Within DFT (PBEsol), the band of the skeletal bend at C bonded to O and Ru (mixed with the skeletal bend at Ru bonded to C and 9 Ru; 2 modes per cell) at the reacting site after the step CoCp(CO)2 → Co(C5H5)(CO)* + CO* on bare ruthenium (0001) substrate (A_cell = 1.0 nm²) (remark: such values missed their lab check in r2SCAN+rVV10; the product may have lower forms) is found to have an intensity-weighted harmonic frequency ΣI_iω_i/ΣI_i of 421 cm^-1.
A gain peak (mostly the symmetric C-H stretch of CH3 bonded to N; the lower in wavenumber of 2 such) in the infrared difference spectrum (after less before, reacting groups only, field normal to the surface, 20 cm-1 line width) of the step Ge-H* + Hf(NMe2)4 → Ge-Hf(NMe2)3* + HNMe2 on Ge(100)-(2×1)-H phase with all dimers doubly occupied as H–Ge–Ge–H (A_cell = 1.3 nm²) was studied in r2SCAN+rVV10 (remark: the product may have lower forms), where its ω_harm equals 2915 cm^-1.
The band of the antisymmetric C-H stretch of CH2 bonded to C and O (the lower in wavenumber of 2 such; one mode per cell) at the reacting site after the step O-HfCl3* + glycol → O-HfCl2(OCH2CH2OH)* + HCl (earlier: HfCl4 binds at O-H and loses Cl as HCl) on α-cristobalite SiO2(101) with 4.9 single silanols per nm² (1.6 nm² cell) was studied in DFT (PBEsol) (remark: such values missed their lab check in r2SCAN+rVV10; another conformer than in r2SCAN+rVV10; the product may have lower forms), where its ω_harm equals 2991 cm^-1.
N on O's site next to N on O's site in cubic Y2O3 in Ia-3 (charge +4, C1 symmetry, local vibrational mode: the only one, mainly a stretch of N-N) was studied in DFT (r2SCAN) (remark: its lab check passed, but had no case like this), where its harmonic vibrational wavenumber equals 2163 cm^-1 and its harmonic frequency with ¹⁵N substituted for ¹⁴N at both N atoms of the defect equals 2090 cm^-1.
Within DFT (PBEsol), the band of the O-H stretch of weakly hydrogen-bonded OH bonded to two Al (the lower in wavenumber of 2 such; one mode per cell) at the reacting site after the step O-SiMe3* + Al2Me6 → O-Al2Me5* + SiMe4 (earlier: SiMe3(NMe2) binds at O-H and loses NMe2 as HNMe2) on hydroxylated α-Al2O3(0001), with 15.3 bridging OH per nm² (1.4 nm² cell) (remark: such values missed their lab check in r2SCAN+rVV10; the product may have lower forms) is found to have an ω_harm of 3637 cm^-1.
Within r2SCAN+rVV10, the band of the symmetric Si-Cl stretch of Cl bonded to Si (one mode per cell) at the reacting site after the step SiCl2(g) → SiCl2* (at neighbouring atoms of two dimers in one row (bare Ge and bare Ge)) on clean Si(001)-2×1 (2.4 nm² cell) (remark: the product may have lower forms) is found to have an ω_harm of 509 cm^-1.
Within DFT (r2SCAN), the Si_In–Ga_In complex in c-In₂O₃ (charge +1, C1 symmetry, local vibrational mode: the highest of 4 found about its light atoms, mainly a stretch of O-Si) (remark: its lab check passed, but had no case like this) is found to have a harmonic vibrational wavenumber of 819 cm^-1, a harmonic wavenumber for ²⁸Si → ³⁰Si isotopic substitution at the Si atom of the defect of 812 cm^-1 and a harmonic LVM frequency with one ¹⁶O located 1.67 Å from the defect Si replaced by ¹⁸O of 789 cm^-1.
Within rev-vdW-DF2, the band of the bend of CH bonded to two C and Cu (mixed with the bend of CH bonded to two C and Ru; the 6th highest in wavenumber of 8 such; one mode per cell) at the reacting site after the step RuCp2 → Ru(C5H5)* + C5H5* on bare copper (111) substrate (A_cell = 0.9 nm²) (remark: such values missed their lab check in r2SCAN+rVV10; the product may have lower forms) is found to have an ω_harm of 787 cm^-1.
Within r2SCAN+rVV10, the band of the bend of OH bonded to two Hf (mixed with the symmetric Hf-O stretch of OH bonded to two Hf; the 5th highest in wavenumber of 5 such; 2 modes per cell) at the reacting site before the step O-H* + MoO2Cl2 → O-MoO2Cl* + HCl on amorphous HfO2 with 6.7 OH per nm² (1.2 nm² cell) (remark: such values missed their lab check in r2SCAN+rVV10; one small patch, and a learned potential made the glass; less sure, as it couples to atoms that were held) is found to have an intensity-weighted harmonic frequency ΣI_iω_i/ΣI_i of 455 cm^-1 and a harmonic frequency of the deuterated isotopologue (D replacing H) of 338 cm^-1.
The Si_Ga–Li_Ga complex in monoclinic Ga₂O₃ (charge 0, at a 4-fold site of Ga, C1 symmetry, local vibrational mode: the 2nd highest of 3, mainly a stretch of O-Si) was studied in DFT (r2SCAN) (remark: its lab check passed, but had no case like this), where its harmonic vibrational wavenumber equals 860 cm^-1, its harmonic wavenumber for ²⁸Si → ³⁰Si isotopic substitution at the Si atom of the defect equals 851 cm^-1 and its harmonic LVM frequency with one ¹⁶O located 1.66 Å from the defect Si replaced by ¹⁸O equals 845 cm^-1.
The band of the antisymmetric C-H stretch of CH2 bonded to C and Ir (one mode per cell) at the reacting site before the step Et* + H* → C2H6 (earlier: C2H6 dissociates at a bond to H) on bare iridium (111) substrate (A_cell = 1.0 nm²) was studied in DFT (PBEsol) (remark: such values missed their lab check in r2SCAN+rVV10), where its ω_harm equals 3010 cm^-1.
Within DFT (r2SCAN), the V_As–B_Ga complex in zinc blende GaAs in F4̄3m (charge +1, Cs symmetry, local vibrational mode: the 2nd highest of 3) is found to have a harmonic vibrational wavenumber of 609 cm^-1, a harmonic frequency calculated in the 64-atom host supercell with one k-point of 604 cm^-1 and a harmonic vibrational frequency with the defect's ¹¹B replaced by ¹⁰B of 637 cm^-1.